Calculated properties

(101) tetragonal NbRu surface, NbRu-terminated, with NbRu beneath by r2SCAN => direction-averaged surface stress (tensile positive) 3.5 N/m
(001) La₂AgBiS₅ surface (Pnma), Ag-terminated, with S beneath by r2SCAN => direction-averaged surface stress (tensile positive) 0.5 N/m